DFT results

In1 Mn2 Pd3 (Cmmm) by r2SCAN -> volume per atom 16 Å^3/atom
Ba1 Mn1 Se3 (P2$_{1}$/m) by r2SCAN+rVV10 -> main component V$_{zz}$ of the EFG tensor at Ba 4.79 ×10²¹ V/m², Ba quadrupolar asymmetry parameter η$_{Q}$ 0.89, modulus of the barium nuclear quadrupole coupling e²Qq/h 27.3 MHz, max. NQR freq. (Ba) 15.4 MHz, main component V$_{zz}$ of the EFG tensor at Mn -1.05 ×10²¹ V/m², Mn quadrupolar asymmetry parameter η$_{Q}$ 0.16
Be4WO7 (F-43m) by r2SCAN shifted to the HSE06 gap -> threshold energy for direct absorption of 10 per micrometer 4.35 eV, direct optical absorption coefficient α at λ = 589 nm 0.00 per μm, ideal solar cell efficiency for a 0.5 μm thick absorber with direct absorption only 0.0 %
orthorhombic OsB$_{2}$ (Pmmn) by r2SCAN -> real permittivity ε′ at 633 nm 9.9, imaginary part of the dielectric function at 633 nm 26
BaAuAl2Sn (I4mm) by r2SCAN -> interband ε$_{2}$ at 3 eV 16, interband ε$_{2}$ at 5 eV 5.8
GdPuBr6 (C2) by r2SCAN+rVV10 -> main component V$_{zz}$ of the EFG tensor at Gd 2.46 ×10²¹ V/m², Gd quadrupolar asymmetry parameter η$_{Q}$ 0.13, modulus of the gadolinium nuclear quadrupole coupling e²Qq/h 75.4 MHz, max. NQR freq. (Gd) 37.8 MHz
antifluorite K$_{2}$Te by r2SCAN+rVV10 -> number of 3p electrons per potassium atom in filled states 6.0, barycentre of the filled part of the K 3p band referenced to the valence band edge E$_{v}$ -13.37 eV, number of 5s electrons per tellurium atom in filled states 1.8, barycentre of the filled part of the Te 5s band referenced to the valence band edge E$_{v}$ -8.65 eV, number of 5p electrons per tellurium atom in filled states 5.4, barycentre of the filled part of the Te 5p band referenced to the valence band edge E$_{v}$ -0.21 eV
Bi1 Se6 Sn3 (P2$_{1}$/m) by r2SCAN+rVV10 -> NN Sn–Se separation 2.69 Å, NN Bi–Se separation 2.81 Å
Ca1 Pt4 Sb2 (P4$_{2}$/mnm) by r2SCAN -> ρ × λ (worst axis) 21.8 ×10⁻¹⁶ Ω m²
CrNi3P4 (Pm) by r2SCAN -> average atomic basin volume of chromium from Bader analysis 9.1 Å3, average atomic basin volume of nickel from Bader analysis 9.9 Å3, average atomic basin volume of phosphorus from Bader analysis 14.7 Å3
La4 Ni1 Zn3 (P4/mmm) by r2SCAN -> NN La–Ni separation 3.10 Å, NN La–Zn separation 3.22 Å
Ba3 Ga2 Zn9 (Immm) by r2SCAN -> NN Zn–Ga separation 2.58 Å, smallest zinc–zinc separation d$_{min}$ 2.59 Å, NN Ba–Zn separation 3.42 Å